At the GGA-PBEsol level, CoRu$_2$Nb (Pmm2) shows a lowest zone-center optical phonon frequency (negative if imaginary) of 132.7 1/cm.
At the MACE-MPA-0 (machine-learned potential) level, Ba$_6$K$_3$SbP$_2$O$_3$ (C2/m) shows a lowest zone-center optical phonon frequency (negative if imaginary) of -41.86 1/cm.
At the EAM (force field) level, Co6AgCu (C2/m) shows a lowest zone-center optical phonon frequency (negative if imaginary) of 95.88 1/cm.
According to PET-OMat-S (machine-learned potential), MoV2Te4 (C2/m) has a lowest zone-center optical phonon frequency (negative if imaginary) of 52.57 1/cm.